formula & system & theory & remark & ΔE$_r$ (each adsorbed species calculated separately) [eV] \\
\hline
Ru(CH$_2$C(CH)CH$_2$)(CO)$_3$(a) → Ru(CO)$_3$(a) + CH$_2$C(CH)CH$_2$(a) on ruthenium (10-11) & - & rev-vdW-DF2 & this method puts whole depositions too far uphill; a ligand is bound by another atom than usual & 0.00 \\
the reaction HCOOH* → HCO* + OH* on Mo(110) precovered with 5.3 Br per nm² & 1.12 nm² cell & r2SCAN+rVV10//rev-vdW-DF2 & not checked against measurements; the layer rearranges into a higher form than its reference, and a lower one may exist & -1.50 \\